Relaxed structures from a DFT study of these cases:
- an S vacancy with added 2 F near the interface of amorphous HfO2 on monolayer WS2
- an S vacancy near the interface of amorphous HfO2 on monolayer WS2

They can include metastable forms and reference structures, such as a clean host or a free molecule. Learned potentials proposed many of the starting structures, and made any amorphous part.

A periodic cell (F2H8Hf46O96S31W16, charge -4), relaxed in r2SCAN+rVV10:
199
Lattice="12.6808 0 0 0 10.9819 0 0 0 19.6542" pbc="T T T"
S 4.224 1.47 1.213
S 2.671 9.664 1.267
S 1.048 1.476 1.364
S 1.105 6.918 1.361
S 10.625 6.943 1.437
S 4.287 6.979 1.397
S 7.475 6.989 1.425
S 12.172 9.741 1.385
S 7.439 1.46 1.497
S 10.623 1.506 1.502
S 2.791 4.178 1.486
S 5.843 4.2 1.48
S 9.053 4.205 1.494
S 12.22 4.194 1.45
S 9.041 9.752 1.475
S 5.902 9.889 1.518
W 2.689 0.53 2.764
W 1.103 8.772 2.883
W 4.244 8.836 2.906
W 12.227 0.561 3.001
W 5.675 0.829 3.038
W 4.361 3.068 3.017
W 1.148 3.264 2.985
W 7.463 3.313 3.046
W 12.238 6.041 2.986
W 2.71 6.081 2.966
W 5.872 6.11 2.982
W 9.033 6.058 3.02
W 7.46 8.796 3.008
W 10.643 8.79 2.976
W 9.073 0.564 3.054
W 10.647 3.321 3.065
S 2.676 9.745 4.407
S 1.258 1.422 4.497
S 2.79 4.183 4.526
S 1.145 6.988 4.523
S 4.276 7.039 4.508
S 10.65 6.964 4.549
S 9.049 9.675 4.542
S 12.259 9.675 4.498
S 5.8 9.832 4.513
S 7.47 1.484 4.627
S 10.658 1.467 4.634
S 9.039 4.241 4.616
S 12.286 4.225 4.574
S 5.863 4.284 4.569
S 7.439 6.99 4.578
F 4.781 1.83 4.707
F 3.396 0.388 6.235
H 11.46 7.514 6.742
H 8.975 10.098 6.664
H 8.967 3.391 7.161
O 11.942 10.685 7.266
O 12.064 2.572 7.405
H 6.285 5.442 7.412
O 12.202 7.563 7.362
O 9.189 10.707 7.386
Hf 10.727 1.19 7.475
O 2.713 2.536 7.49
O 6.761 6.268 7.599
O 1.512 4.84 7.69
O 3.659 6.487 7.768
O 8.929 2.819 7.95
O 5.387 3.852 7.9
O 1.962 9.73 7.985
O 4.387 9.703 7.952
Hf 3.185 0.594 8.114
O 5.254 1.075 8.313
Hf 3.564 4.529 8.298
O 11.013 4.989 8.375
Hf 0.056 9.33 8.393
Hf 1.006 2.93 8.453
Hf 0.083 5.886 8.597
O 7.608 8.921 8.55
Hf 6.661 2.568 8.687
Hf 3.291 8.162 8.66
Hf 6.03 10.176 8.894
O 1.303 7.529 9.136
O 1.124 1.084 9.206
O 7.567 0.646 9.302
Hf 7.237 6.97 9.312
O 10.481 0.728 9.416
Hf 9.155 10.024 9.421
O 9.166 6.423 9.486
O 10.756 8.821 9.472
O 7.525 4.419 9.624
Hf 9.648 4.382 9.652
O 5.367 8.006 9.651
O 2.936 3.194 9.807
O 0.551 4.302 9.946
O 3.8 5.471 10.25
O 3.228 0.134 10.298
O 0.467 9.745 10.373
O 12.231 6.56 10.537
O 6.024 2.512 10.57
O 11.165 3.178 10.627
O 3.103 8.262 10.793
O 5.859 10.533 10.835
O 8.49 8.514 10.918
O 8.619 2.629 11.037
Hf 10.261 7.343 10.991
Hf 1.301 0.539 11.125
O 6.564 6.185 11.198
Hf 0.91 7.997 11.211
Hf 10.386 1.525 11.318
Hf 4.675 6.935 11.318
O 10.294 5.323 11.43
O 8.951 10.895 11.353
Hf 7.181 1.03 11.456
Hf 3.06 4.005 11.583
Hf 6.92 4.123 11.614
Hf 12.238 4.675 11.695
Hf 4.071 10.158 11.845
O 1.56 5.359 12.057
O 12.121 0.749 12.195
O 1.858 2.266 12.169
O 11.687 8.284 12.191
O 4.998 4.171 12.41
O 5.261 8.576 12.537
O 2.097 10.209 12.488
Hf 8.319 9.263 12.816
O 4.577 0.561 13.107
O 6.941 2.378 13.088
O 8.277 4.633 13.088
O 9.349 7.362 13.051
O 1.583 7.849 13.065
O 3.817 6.485 13.171
O 7.191 10.837 13.224
O 9.876 1.671 13.313
O 12.351 3.555 13.423
O 10.012 9.809 13.572
O 12.239 6.132 13.692
O 2.864 3.984 13.788
Hf 1.862 6.05 14.044
Hf 11.26 0.344 14.136
Hf 11.123 7.919 14.119
Hf 1.387 2.562 14.178
O 6.095 5.928 14.249
Hf 8.599 2.962 14.335
Hf 8.123 6.25 14.439
Hf 5.08 7.708 14.367
O 7.249 8.277 14.436
Hf 1.679 9.427 14.408
Hf 5.95 0.842 14.494
Hf 4.725 4.437 14.533
O 12.325 9.571 14.585
O 1.791 0.511 14.699
O 3.615 9.058 14.896
O 4.855 2.457 15.188
Hf 11.628 4.746 15.212
O 10.061 6.121 15.188
O 12.508 1.723 15.37
O 1.006 4.548 15.37
O 1.404 7.516 15.414
O 10.254 3.228 15.497
O 7.868 4.485 15.544
O 3.518 5.834 15.525
O 7.591 1.738 15.592
O 5.764 10.261 15.731
O 10.27 0.497 15.818
O 10.01 8.654 15.899
O 2.321 2.563 16.148
O 5.308 7.757 16.383
O 12.055 6.511 16.463
O 7.93 6.882 16.512
O 5.364 4.474 16.627
Hf 1.347 0.689 16.747
Hf 7.144 8.828 16.667
O 1.71 9.644 16.68
Hf 3.979 9.485 16.905
Hf 11.283 2.051 17.066
O 8.16 10.474 17.131
Hf 4.287 2.425 17.154
O 11.888 4.054 17.188
Hf 10.243 7.073 17.162
O 3.405 0.499 17.321
Hf 1.294 3.961 17.335
Hf 0.9 7.707 17.3
O 12.143 0.088 17.425
Hf 7.288 5.016 17.379
Hf 10.329 10.15 17.377
Hf 3.883 5.973 17.51
Hf 7.789 1.481 17.574
O 3.121 7.886 17.816
O 5.856 1.56 17.927
O 1.699 5.9 17.867
O 0.596 2.184 18.017
O 11.668 8.44 17.952
O 7.945 3.372 18.127
O 3.314 3.988 18.058
O 9.815 1.196 18.197
O 5.731 9.293 18.19
O 9.236 5.614 18.251
O 9.011 8.48 18.271
O 5.762 6.034 18.517
H 9.585 4.907 18.809
H 5.892 9.831 18.987
H 8.897 8.383 19.225
H 5.924 6.602 19.282

A periodic cell (F2H8Hf46O96S31W16, charge -3, net moment 1 μB), relaxed in r2SCAN+rVV10:
199
Lattice="12.6808 0 0 0 10.9819 0 0 0 19.6542" pbc="T T T"
S 2.438 9.612 1.293
S 0.821 1.426 1.404
S 4.058 1.462 1.395
S 2.484 4.133 1.436
S 0.864 6.87 1.39
S 4.055 6.902 1.398
S 5.667 9.712 1.449
S 11.93 9.702 1.425
S 7.19 1.422 1.54
S 10.381 1.462 1.546
S 11.972 4.146 1.486
S 5.657 4.179 1.458
S 8.829 4.172 1.523
S 10.386 6.916 1.476
S 7.261 6.967 1.48
S 8.79 9.727 1.521
W 2.461 0.452 2.817
W 0.875 8.727 2.909
W 4.032 8.77 2.926
W 5.486 0.472 3.038
W 11.99 0.517 3.038
W 0.917 3.225 3.018
W 4.092 3.273 3.02
W 2.471 5.972 2.965
W 5.644 6.033 2.994
W 11.994 5.997 3.015
W 7.187 8.785 3.044
W 10.399 8.757 3.02
W 8.812 0.545 3.094
W 7.216 3.307 3.067
W 10.408 3.278 3.103
W 8.813 6.012 3.062
S 2.451 9.677 4.448
S 1.038 1.369 4.529
F 4.46 1.858 4.486
S 0.925 6.933 4.522
S 4.029 6.955 4.509
S 12.029 9.631 4.53
S 7.131 1.425 4.598
S 2.503 4.158 4.575
S 12.047 4.188 4.605
S 5.629 4.258 4.582
S 10.42 6.931 4.597
S 7.2 6.956 4.587
S 5.534 9.674 4.618
S 8.795 9.652 4.585
S 10.427 1.432 4.676
S 8.803 4.2 4.655
F 3.425 0.347 6.198
H 8.982 10.108 6.683
H 11.427 7.522 6.852
H 9.042 3.404 7.168
O 12.033 10.693 7.261
O 12.143 2.571 7.379
O 12.24 7.565 7.373
O 9.284 10.698 7.387
Hf 10.808 1.187 7.49
O 2.791 2.528 7.47
H 6.359 5.427 7.463
O 6.846 6.26 7.596
O 1.592 4.843 7.68
O 3.741 6.49 7.758
O 8.998 2.813 7.941
O 5.464 3.858 7.883
O 4.465 9.701 7.934
O 2.038 9.723 7.98
Hf 3.257 0.584 8.088
O 5.328 1.076 8.285
Hf 3.642 4.538 8.303
Hf 1.084 2.929 8.438
O 11.083 4.985 8.366
Hf 0.13 9.332 8.398
O 7.682 8.928 8.536
Hf 0.155 5.882 8.593
Hf 6.735 2.571 8.683
Hf 3.367 8.164 8.657
Hf 6.103 10.18 8.888
O 1.378 7.526 9.121
O 1.197 1.085 9.193
O 7.641 0.653 9.291
Hf 7.316 6.978 9.311
O 10.564 0.724 9.42
Hf 9.229 10.024 9.421
O 9.244 6.428 9.482
O 10.832 8.827 9.471
O 7.598 4.426 9.617
O 5.443 8.013 9.646
Hf 9.721 4.386 9.652
O 3.004 3.203 9.797
O 0.625 4.301 9.935
O 3.882 5.477 10.244
O 3.303 0.133 10.276
O 0.549 9.745 10.373
O 12.303 6.561 10.529
O 6.093 2.521 10.562
O 11.241 3.181 10.621
O 3.177 8.264 10.787
O 5.937 10.54 10.826
O 8.563 8.52 10.907
O 8.695 2.638 11.027
Hf 10.337 7.347 10.988
Hf 1.376 0.547 11.116
O 6.642 6.196 11.193
Hf 0.988 7.991 11.203
Hf 10.463 1.532 11.317
Hf 4.752 6.943 11.316
O 9.026 10.903 11.347
Hf 7.255 1.04 11.444
O 10.37 5.326 11.428
Hf 3.134 4.012 11.576
Hf 6.993 4.134 11.606
Hf 12.316 4.677 11.687
Hf 4.146 10.17 11.83
O 1.637 5.377 12.043
O 12.198 0.757 12.192
O 1.932 2.278 12.161
O 11.765 8.288 12.185
O 5.073 4.19 12.406
O 5.337 8.589 12.528
O 2.179 10.23 12.483
Hf 8.399 9.28 12.802
O 9.425 7.377 13.044
O 4.654 0.595 13.072
O 7.022 2.395 13.075
O 8.348 4.654 13.085
O 1.662 7.865 13.057
O 3.899 6.497 13.178
O 7.268 10.852 13.209
O 9.954 1.688 13.31
O 12.431 3.569 13.422
O 10.09 9.824 13.567
O 12.32 6.147 13.693
O 2.937 4.003 13.779
Hf 1.935 6.065 14.037
Hf 11.336 0.36 14.134
Hf 11.201 7.935 14.109
Hf 1.467 2.576 14.172
Hf 8.682 2.987 14.322
O 6.174 5.95 14.259
Hf 8.204 6.269 14.436
Hf 5.159 7.732 14.359
O 7.332 8.299 14.428
Hf 1.751 9.445 14.395
Hf 6.021 0.873 14.46
Hf 4.796 4.464 14.526
O 12.4 9.588 14.581
O 1.876 0.529 14.695
O 3.687 9.069 14.877
O 4.936 2.484 15.181
Hf 11.709 4.765 15.213
O 10.14 6.146 15.186
O 12.591 1.736 15.371
O 1.085 4.563 15.37
O 1.479 7.532 15.406
O 10.333 3.247 15.497
O 7.954 4.508 15.548
O 3.586 5.846 15.532
O 7.666 1.763 15.572
O 5.843 10.279 15.676
O 10.346 0.515 15.818
O 10.085 8.68 15.903
O 2.41 2.583 16.146
O 5.39 7.789 16.388
O 12.133 6.52 16.469
O 8.008 6.918 16.518
O 5.437 4.492 16.633
Hf 7.22 8.869 16.615
Hf 1.429 0.707 16.743
O 1.786 9.662 16.668
Hf 4.045 9.501 16.875
Hf 11.368 2.071 17.061
Hf 4.372 2.442 17.144
O 11.973 4.068 17.192
Hf 10.324 7.096 17.16
O 8.229 10.497 17.157
O 3.485 0.516 17.323
Hf 1.379 3.977 17.334
Hf 0.98 7.724 17.29
O 12.221 0.112 17.435
Hf 7.353 5.049 17.37
Hf 10.413 10.169 17.373
Hf 7.873 1.519 17.541
Hf 3.953 5.99 17.512
O 3.204 7.912 17.815
O 5.934 1.538 17.928
O 1.783 5.918 17.881
O 11.767 8.459 17.945
O 0.691 2.202 18.022
O 3.4 3.994 18.077
O 5.81 9.408 18.146
O 9.886 1.244 18.191
O 7.967 3.402 18.151
O 9.315 5.624 18.245
O 9.141 8.51 18.297
O 5.825 6.067 18.528
H 5.994 10.217 18.644
H 9.682 4.884 18.744
H 6.012 6.693 19.241
H 9.034 8.423 19.252

A periodic cell (F2H8Hf46O96S31W16, charge -3, net moment 1 μB), relaxed in r2SCAN+rVV10:
199
Lattice="12.6808 0 0 0 10.9819 0 0 0 19.6542" pbc="T T T"
S 4.156 1.439 1.41
S 7.411 1.417 1.371
S 5.734 4.139 1.409
S 2.544 4.164 1.427
S 0.968 6.914 1.402
S 4.153 6.889 1.397
S 7.358 6.888 1.445
S 5.776 9.598 1.37
S 2.559 9.661 1.365
S 12.079 9.7 1.439
S 1.023 1.403 1.496
S 10.539 1.439 1.517
S 8.938 4.147 1.499
S 12.082 4.147 1.47
S 10.503 6.902 1.456
S 8.936 9.684 1.483
W 5.782 0.459 2.829
W 4.16 8.743 2.931
W 2.666 0.422 2.989
W 8.921 0.532 3.03
W 7.301 3.212 2.991
W 1.005 3.276 3.037
W 4.127 3.296 2.988
W 2.568 6.004 2.964
W 5.742 5.962 2.98
W 8.918 5.99 3.031
W 12.092 5.995 3.011
W 1.006 8.742 2.958
W 7.311 8.726 2.983
W 10.526 8.735 3.006
W 12.105 0.504 3.055
W 10.518 3.256 3.075
F 3.754 1.82 4.367
S 7.192 1.385 4.539
S 1.017 6.929 4.538
S 4.165 6.928 4.51
S 2.604 9.6 4.541
S 8.897 9.633 4.534
S 5.696 9.719 4.503
S 1.082 1.388 4.56
S 10.494 1.415 4.65
S 5.725 4.141 4.567
S 2.584 4.234 4.564
S 8.871 4.152 4.591
S 12.112 4.194 4.61
S 7.298 6.913 4.555
S 10.508 6.912 4.582
S 12.126 9.625 4.551
F 3.513 0.34 6.229
H 8.978 10.105 6.667
H 11.41 7.528 6.84
H 9.008 3.409 7.161
O 11.992 10.694 7.261
O 12.108 2.574 7.373
H 6.323 5.439 7.442
O 12.219 7.57 7.367
O 9.24 10.709 7.375
Hf 10.771 1.192 7.487
O 2.747 2.517 7.467
O 6.81 6.269 7.586
O 1.558 4.841 7.675
O 3.706 6.493 7.755
O 8.964 2.821 7.937
O 5.426 3.859 7.881
O 2.008 9.737 7.977
O 4.437 9.697 7.952
Hf 3.229 0.59 8.102
O 5.3 1.081 8.3
Hf 3.606 4.543 8.301
Hf 1.046 2.929 8.438
O 11.054 4.99 8.363
Hf 0.1 9.339 8.398
O 7.652 8.929 8.535
Hf 0.125 5.886 8.59
Hf 6.701 2.578 8.685
Hf 3.336 8.164 8.659
Hf 6.077 10.183 8.89
O 1.346 7.533 9.118
O 1.151 1.09 9.202
O 7.612 0.659 9.291
Hf 7.281 6.976 9.306
O 10.529 0.732 9.416
Hf 9.197 10.03 9.416
O 9.213 6.434 9.475
O 10.801 8.833 9.465
O 7.563 4.439 9.614
Hf 9.687 4.394 9.648
O 5.413 8.006 9.649
O 2.974 3.205 9.793
O 0.596 4.308 9.934
O 3.844 5.483 10.241
O 3.269 0.144 10.279
O 0.518 9.748 10.374
O 12.27 6.565 10.524
O 6.061 2.529 10.563
O 11.209 3.188 10.616
O 3.145 8.268 10.788
O 5.907 10.543 10.827
O 8.533 8.527 10.903
O 8.661 2.647 11.021
Hf 10.303 7.353 10.983
Hf 1.339 0.553 11.12
O 6.612 6.201 11.197
Hf 0.955 7.993 11.202
Hf 10.428 1.54 11.314
Hf 4.72 6.944 11.319
O 8.994 10.909 11.342
Hf 7.223 1.047 11.443
O 10.336 5.332 11.425
Hf 3.096 4.017 11.573
Hf 6.959 4.141 11.607
Hf 12.281 4.684 11.684
Hf 4.113 10.177 11.831
O 1.603 5.385 12.042
O 12.162 0.764 12.191
O 1.895 2.285 12.161
O 11.731 8.293 12.18
O 5.037 4.2 12.403
O 5.305 8.595 12.525
O 2.147 10.235 12.484
Hf 8.365 9.288 12.797
O 9.39 7.384 13.039
O 4.621 0.605 13.067
O 6.988 2.403 13.074
O 8.314 4.658 13.084
O 1.623 7.871 13.057
O 3.863 6.507 13.181
O 7.239 10.863 13.207
O 9.917 1.697 13.305
O 12.396 3.576 13.42
O 10.056 9.832 13.56
O 12.284 6.153 13.691
O 2.9 4.01 13.778
Hf 1.898 6.072 14.037
Hf 11.298 0.368 14.13
Hf 11.164 7.942 14.105
Hf 1.43 2.584 14.172
Hf 8.644 2.991 14.328
O 6.136 5.96 14.258
Hf 8.168 6.275 14.43
Hf 5.127 7.746 14.358
O 7.298 8.307 14.422
Hf 1.71 9.453 14.393
Hf 5.988 0.884 14.457
Hf 4.758 4.474 14.525
O 12.36 9.595 14.579
O 1.835 0.536 14.695
O 3.645 9.072 14.871
O 4.896 2.492 15.18
Hf 11.671 4.773 15.211
O 10.103 6.154 15.181
O 12.553 1.744 15.371
O 1.047 4.57 15.37
O 1.438 7.538 15.407
O 10.296 3.256 15.495
O 7.915 4.516 15.544
O 3.545 5.851 15.532
O 7.623 1.777 15.583
O 5.805 10.28 15.652
O 10.305 0.526 15.811
O 10.044 8.689 15.892
O 2.369 2.589 16.148
O 5.353 7.8 16.389
O 12.091 6.53 16.469
O 7.968 6.925 16.505
O 5.397 4.501 16.631
Hf 7.183 8.882 16.607
Hf 1.386 0.714 16.744
O 1.742 9.669 16.668
Hf 4 9.506 16.867
Hf 11.328 2.08 17.06
Hf 4.331 2.447 17.142
O 8.187 10.516 17.143
O 11.933 4.077 17.191
Hf 10.277 7.104 17.154
O 3.446 0.522 17.312
Hf 1.337 3.983 17.336
Hf 0.934 7.731 17.289
O 12.176 0.119 17.43
Hf 7.312 5.064 17.364
Hf 10.365 10.179 17.361
Hf 3.911 5.997 17.509
Hf 7.833 1.534 17.56
O 3.163 7.919 17.815
O 5.888 1.54 17.941
O 1.74 5.925 17.88
O 11.712 8.468 17.946
O 0.647 2.207 18.026
O 3.36 4.002 18.073
O 5.762 9.467 18.118
O 9.846 1.255 18.189
O 7.925 3.42 18.151
O 9.273 5.635 18.241
O 9.069 8.515 18.267
O 5.787 6.086 18.515
H 5.935 10.32 18.543
H 9.634 4.896 18.745
H 5.969 6.703 19.236
H 8.955 8.47 19.225

A periodic cell (F2H8Hf46O96S31W16, charge -3, net moment 1 μB), relaxed in r2SCAN+rVV10:
199
Lattice="12.6808 0 0 0 10.9819 0 0 0 19.6542" pbc="T T T"
S 7.529 1.382 1.192
S 4.271 1.356 1.437
S 2.663 4.113 1.444
S 5.818 4.112 1.425
S 1.07 6.862 1.421
S 4.236 6.882 1.43
S 7.433 6.886 1.439
S 10.597 6.866 1.437
S 5.845 9.631 1.415
S 12.178 9.644 1.438
S 2.647 9.652 1.411
S 1.076 1.368 1.456
S 10.617 1.381 1.527
S 9.019 4.124 1.489
S 12.174 4.111 1.466
S 9.037 9.668 1.485
W 6.035 0.568 2.848
W 2.635 0.476 3.004
W 8.886 0.572 3.019
W 7.399 3.066 2.959
W 1.089 3.204 3.033
W 4.234 3.183 2.977
W 2.667 5.957 2.99
W 5.838 5.97 2.989
W 9.003 5.991 3.017
W 12.178 5.956 3.011
W 1.082 8.697 2.972
W 4.221 8.732 2.974
W 7.402 8.719 2.986
W 10.64 8.684 3.003
W 12.219 0.446 3.056
W 10.604 3.222 3.059
F 3.942 1.564 4.284
S 5.837 4.091 4.533
S 4.257 6.896 4.542
S 2.652 9.603 4.528
S 8.999 9.634 4.519
S 5.802 9.745 4.494
S 1.11 1.381 4.613
S 10.562 1.366 4.618
S 2.701 4.131 4.566
S 8.943 4.119 4.558
S 12.195 4.146 4.6
S 1.101 6.874 4.555
S 7.397 6.906 4.557
S 10.592 6.871 4.585
S 12.211 9.579 4.564
S 7.324 1.407 4.695
F 3.44 0.349 6.242
H 8.964 10.104 6.658
H 11.402 7.524 6.823
H 8.987 3.398 7.152
O 11.97 10.693 7.257
O 12.085 2.57 7.372
H 6.294 5.437 7.44
O 12.204 7.571 7.361
O 9.218 10.702 7.375
Hf 10.743 1.189 7.479
O 2.718 2.521 7.466
O 6.776 6.271 7.579
O 1.531 4.84 7.667
O 3.672 6.498 7.75
O 8.951 2.825 7.939
O 5.397 3.862 7.874
O 1.979 9.735 7.983
O 4.405 9.704 7.951
Hf 3.196 0.595 8.127
O 5.265 1.085 8.306
Hf 3.579 4.546 8.298
Hf 1.017 2.932 8.439
O 11.033 4.993 8.357
Hf 0.07 9.338 8.4
O 7.622 8.93 8.533
Hf 0.102 5.888 8.587
Hf 6.674 2.577 8.677
Hf 3.309 8.167 8.663
Hf 6.048 10.185 8.889
O 1.32 7.532 9.122
O 1.136 1.091 9.202
O 7.583 0.66 9.286
Hf 7.253 6.976 9.299
O 10.503 0.732 9.411
Hf 9.168 10.03 9.413
O 9.185 6.435 9.468
O 10.774 8.833 9.461
O 7.536 4.437 9.607
Hf 9.661 4.394 9.637
O 5.384 8.008 9.644
O 2.955 3.204 9.79
O 0.576 4.31 9.933
O 3.813 5.489 10.236
O 3.244 0.145 10.287
O 0.491 9.748 10.376
O 12.239 6.565 10.52
O 6.037 2.53 10.559
O 11.183 3.189 10.608
O 3.119 8.27 10.791
O 5.881 10.543 10.827
O 8.505 8.528 10.9
O 8.633 2.648 11.019
Hf 10.273 7.353 10.981
Hf 1.311 0.552 11.125
O 6.586 6.2 11.19
Hf 0.926 7.99 11.202
Hf 10.397 1.544 11.31
Hf 4.695 6.946 11.317
O 8.964 10.912 11.339
Hf 7.193 1.048 11.444
O 10.304 5.332 11.419
Hf 3.066 4.023 11.568
Hf 6.937 4.141 11.604
Hf 12.25 4.686 11.68
Hf 4.09 10.179 11.839
O 1.571 5.395 12.036
O 12.134 0.768 12.187
O 1.866 2.29 12.156
O 11.701 8.293 12.177
O 5.008 4.202 12.395
O 5.281 8.595 12.525
O 2.123 10.242 12.488
Hf 8.335 9.288 12.796
O 9.36 7.385 13.037
O 4.603 0.602 13.077
O 6.961 2.401 13.078
O 8.285 4.653 13.087
O 1.596 7.878 13.057
O 3.834 6.509 13.175
O 7.214 10.865 13.214
O 9.887 1.7 13.303
O 12.366 3.58 13.415
O 10.028 9.833 13.555
O 12.253 6.158 13.686
O 2.868 4.016 13.771
Hf 1.868 6.077 14.031
Hf 11.268 0.371 14.126
Hf 11.134 7.946 14.104
Hf 1.398 2.589 14.168
Hf 8.608 2.984 14.344
O 6.107 5.961 14.251
Hf 8.138 6.275 14.426
Hf 5.097 7.745 14.358
O 7.267 8.31 14.422
Hf 1.683 9.458 14.394
Hf 5.971 0.887 14.47
Hf 4.729 4.478 14.514
O 12.332 9.597 14.577
O 1.804 0.541 14.692
O 3.62 9.081 14.873
O 4.867 2.499 15.169
Hf 11.639 4.78 15.205
O 10.072 6.157 15.18
O 12.523 1.751 15.368
O 1.016 4.579 15.364
O 1.414 7.543 15.404
O 10.27 3.261 15.492
O 7.885 4.519 15.545
O 3.516 5.858 15.523
O 7.591 1.78 15.612
O 5.774 10.288 15.675
O 10.278 0.529 15.806
O 10.01 8.693 15.89
O 2.333 2.597 16.141
O 5.323 7.799 16.385
O 12.06 6.544 16.458
O 7.939 6.926 16.503
O 5.364 4.508 16.628
Hf 7.161 8.883 16.613
Hf 1.354 0.721 16.74
O 1.714 9.675 16.667
Hf 3.978 9.517 16.869
Hf 11.295 2.088 17.056
Hf 4.295 2.466 17.129
O 8.157 10.525 17.142
O 11.902 4.087 17.187
Hf 10.245 7.111 17.154
O 3.412 0.53 17.312
Hf 1.303 3.994 17.327
Hf 0.902 7.74 17.282
O 12.148 0.126 17.428
Hf 7.283 5.069 17.363
Hf 10.331 10.189 17.357
Hf 3.883 6.008 17.498
Hf 7.789 1.531 17.613
O 3.135 7.928 17.82
O 5.835 1.575 17.949
O 1.706 5.936 17.875
O 11.679 8.475 17.946
O 0.619 2.217 18.027
O 7.906 3.429 18.147
O 3.324 4.016 18.067
O 5.739 9.419 18.136
O 9.824 1.26 18.185
O 9.239 5.646 18.244
O 9.028 8.521 18.26
O 5.758 6.092 18.518
H 5.928 10.21 18.659
H 9.591 4.916 18.769
H 5.939 6.76 19.191
H 8.922 8.51 19.221
